Computed values

compound & symmetry & case & method & remark & result \\
\hline
Pd2Cu3In2 & C2/m & - & DFT-PBEsol & - & theoretical density 10.13 g/cm3; average nearest-neighbor distance 2.686 Å; a-axis length 8.504 Å; unit cell dimension b 3.904 Å; lattice constant c 6.339 Å; conventional unit cell angle β 99.38 deg \\
VPt₂S₆ & R3̄, rhombohedral & collinear AFM, moments changing sign from one (101̄0) plane to the next & DFT (LDA) & doubtful: the cells may differ in a second way, such as a distortion that only some of them made, so their differences needn't come from the stated change & calculated band gap Eg 0.00 eV \\
ordered Sn₀.₈Ge₀.₂Te & I4/mmm, tetragonal & [001] axis strained uniaxially by +1.5% & DFT-PBEsol & - & atomic volume 30.5 Å^3/atom \\
Au₁₅AgSn₄ & P4/mmm, tetragonal & - & DFT (LDA) & - & calculated band gap Eg 0.00 eV \\
BeHg₃SeTe₃ & Amm2, orthorhombic & pressure: 1 GPa & DFT-PBEsol & - & reflectance at 589 nm 38.01 %; refractive index at 589 nm 3.483; 589 nm extinction coefficient 1.542; refractive index at 193 nm 1.480; 193 nm extinction coefficient 2.201 \\
PbAg₂GeO₄ & I222, orthorhombic & - & DFT (r2SCAN) & - & calculated min. direct gap 1.506 eV \\
InTaO4 & Cmcm & -0.8% biaxial strain in the (001) plane & optB88-vdW & - & electron effective mass m* 0.60 m_e \\
Ag4AlGaB2S8 & C2 & - & HSE03 & - & calculated min. direct gap 2.919 eV \\
Cu₅Pb & C2/m, monoclinic & - & DFT (r2SCAN) & - & atomic volume 14.1 Å^3/atom \\
Ba2Bi2O5 & Ima2 & -3% biaxial strain in the (001) plane & DFT (r2SCAN) & - & atomic volume 19.0 Å^3/atom \\
CoCu₃ & Pm3̄m, cubic & FM configuration & BEEF-vdW & - & magnetic moment per atom 0.30 Bohr magnetons per atom \\
ThZrTiO6 & Cm & - & r²SCAN+rVV10 & - & direction-averaged hole mass mh (harmonic mean) 1.562 m_e \\
TaTiRu₂ & Pmma, orthorhombic & biaxially strained by +1% in the (010) plane & OFR2 & - & calculated band gap Eg 0.00 eV \\
B8 beryllium selenide & - & pressure: 6 GPa & GLLB-SC & - & electron effective mass m* 0.40 m_e \\
Na₆PNbS₈ & P4̄m2, tetragonal & - & DFT-PBEsol & doubtful & direction-averaged hole mass mh (harmonic mean) 7.497 m_e \\
CdAuSn & F-43m & - & AM05 & - & atomic volume 22.9 Å^3/atom \\